Calculated properties

Am1 F7 Si1 (space group P2₁) by r2SCAN => electrons per atom (filled shells, Am 6d) 0.9, band centre from the valence band top (filled shells, Am 6d) -5.69 eV, electrons per atom (filled shells, Am 5f) 6.1, band centre from the valence band top (filled shells, Am 5f) -0.45 eV, electrons per atom (filled shells, Si 3p) 0.6, band centre from the valence band top (filled shells, Si 3p) -7.53 eV